Simulation summary

monoclinic KLaSiS4 [P21/m, No. 11] by r2SCAN+rVV10 -> electrons per atom (filled shells, K 3p) 6.0, band centre from the valence band top (filled shells, K 3p) -12.77 eV, electrons per atom (filled shells, La 5d) 1.7, electrons per atom (filled shells, La 4f) 0.2, band centre from the valence band top (filled shells, La 4f) -1.27 eV, electrons per atom (filled shells, Si 3p) 2.2
Heusler Pd2MnAl [Fm-3m] by r2SCAN -> electrons per atom (filled shells, Pd 4d) 9.4, band centre from the Fermi level (filled shells, Pd 4d) -3.75 eV, electrons per atom (filled shells, Mn 3d) 5.5, band centre from the Fermi level (filled shells, Mn 3d) -3.29 eV, electrons per atom (filled shells, Al 3p) 2.4, band centre from the Fermi level (filled shells, Al 3p) -3.65 eV
tetragonal Fe-Rh-Zn-In compound FeRh4Zn2In [P4/mmm, No. 123] by r2SCAN -> electrons per atom (filled shells, Fe 3d) 6.4, band centre from the Fermi level (filled shells, Fe 3d) -3.68 eV, electrons per atom (filled shells, Rh 4d) 8.6, band centre from the Fermi level (filled shells, Rh 4d) -2.22 eV, electrons per atom (filled shells, Zn 3d) 10, band centre from the Fermi level (filled shells, Zn 3d) -6.90 eV
TlAg2PtBr8 [P-1] by r2SCAN+rVV10 -> electrons per atom (filled shells, Tl 6s) 1.7, band centre from the Fermi level (filled shells, Tl 6s) -4.67 eV, electrons per atom (filled shells, Tl 6p) 1.1, electrons per atom (filled shells, Ag 4d) 9.8, band centre from the Fermi level (filled shells, Ag 4d) -2.94 eV, electrons per atom (filled shells, Pt 5d) 8.3
Mn5Al2B2 [Cmce] by r2SCAN -> electrons per atom (filled shells, Mn 3d) 5.8, band centre from the Fermi level (filled shells, Mn 3d) -2.66 eV, electrons per atom (filled shells, Al 3p) 2.4, band centre from the Fermi level (filled shells, Al 3p) -3.71 eV, electrons per atom (filled shells, B 2p) 2.8, band centre from the Fermi level (filled shells, B 2p) -4.60 eV
orthorhombic silver aluminum sulfide (Ag2AlS3) [Imm2, No. 44] by r2SCAN -> electrons per atom (filled shells, Ag 4d) 9.7, band centre from the Fermi level (filled shells, Ag 4d) -3.36 eV, electrons per atom (filled shells, Al 3p) 1.6, electrons per atom (filled shells, S 3p) 4.8, band centre from the Fermi level (filled shells, S 3p) -2.95 eV
orthorhombic La-Pt-Sn compound La2Pt8Sn [Amm2, No. 38] by r2SCAN -> electrons per atom (filled shells, La 5d) 1.9, band centre from the Fermi level (filled shells, La 5d) -3.20 eV, electrons per atom (filled shells, La 4f) 0.2, band centre from the Fermi level (filled shells, La 4f) -2.20 eV, electrons per atom (filled shells, Pt 5d) 9.0, band centre from the Fermi level (filled shells, Pt 5d) -3.25 eV
tetragonal Nb8PdGe2Sb4 [I-42m, No. 121] by r2SCAN -> electrons per atom (filled shells, Ge 4p) 2.8, band centre from the Fermi level (filled shells, Ge 4p) -4.50 eV, electrons per atom (filled shells, Sb 5s) 1.4, band centre from the Fermi level (filled shells, Sb 5s) -10.70 eV, electrons per atom (filled shells, Sb 5p) 3.4, band centre from the Fermi level (filled shells, Sb 5p) -4.14 eV